r2SCAN run on MoSi2-type PdTi2, after r2SCAN structural relaxation finished: v_F (Fermi-surface average) = 4.82 ×10⁵ m/s
r2SCAN run on monoclinic HfO2 (P21/c), Si on Hf's site next to a vacancy of O, charge +2, on the O site with 3 Hf at 2.04 to 2.14 Å and the O site with 4 Hf at 2.14 to 2.25 Å (remark: such values missed their lab check) finished: O 1s XPS binding energy shift from the pristine host (initial-state approximation, one atom 3.0 Å away from the defect center) = 0.55 eV, O 1s XPS binding energy shift from the pristine host (initial-state approximation, one atom 3.1 Å away from the defect center) = 0.36 eV, initial-state O 1s BE shift vs. pristine bulk (one atom at 3.5 Å from the defect center, lower-valued of 2 distinct environments there) = 0.46 eV, initial-state O 1s core-level binding energy shift relative to the pristine crystal, averaged over 2 atoms at 3.5 Å from the defect center (higher value of 2 inequivalent site types at that distance) = 0.57 eV, O 1s XPS binding energy shift from the pristine host (initial-state approximation, one atom 4.8 Å away from the defect center) = 0.82 eV